Calculations on the etch step (*O)3SiF + H(g) → (*O)2SiHF + *O• (H• breaking the Si-O back bond, from the Si side) on low-cristobalite SiO2(101) surface with 4.9 F per 100 Å² (1.63 nm² cell) with rev-vdW-DF2//r2SCAN+rVV10 (remark: not checked against measurements) yield an energy change on adsorption of the intact reactant (negative if bound) of -0.05 eV and a product energy relative to the separated reactants of 1.57 eV. Calculations on the etch step (*Si)2(*SiBr)SiBr + HBr(g) → (*Si)2SiBr2 + *SiHBr (HBr breaking the Si-Si dimer bond) on Si(100)-(2×1):Br with one Br on each dimer atom (1.18 nm² cell) with RPBE//r2SCAN+rVV10 (remark: not checked against measurements) yield an energy of adsorption before the reaction step (negative if bound) of 0.06 eV and a reaction energy relative to the separated reactants of 1.51 eV.